{"compound": "Yb3GdCu8", "space_group": "P-4m2", "method": "MACE-MPA-0 (machine-learned potential)", "remark": "doubtful", "formation energy referenced to the Fd-3m phases of YbCu2 and GdCu2 [meV atom⁻¹]": -4.089}